Computed values

- bilayer of WSiGeN4 (N-Ge-N-W-N-Si-N from the bottom) on WSiGeN4 (N-Si-N-W-N-Ge-N from the bottom) with its upper layer shifted 1/6 of the cell's long diagonal from AbBcBbA AcCbCcA stacking, sites lettered from the bottom, anions in capitals, AbBcBbA BaAcAaB is at 1/3: r2SCAN+rVV10 (remark: not checked against measurements) energy above the AbBcBbA BaAcAaB stacking 58.31 meV per unit cell, interlayer distance between facing atomic planes 3.106 Å
- a bilayer of WSiGeN4 (N-Ge-N-W-N-Si-N from the bottom) on WSi2N4 in AbBcBbA AcCbCcA stacking, sites lettered from the bottom, anions in capitals, strained to a common lattice: LDA (remark: not checked against measurements) energy above the AbBcBbA BaAcAaB stacking 63.74 meV per unit cell, interlayer distance between facing atomic planes 3.554 Å, electrostatic potential jump from the vacuum below to the vacuum above 527.6 mV